{"formula": "NbO2I", "sg": "P21/m", "xc": "optB86b-vdW", "formation energy [eV per atom]": -2.12}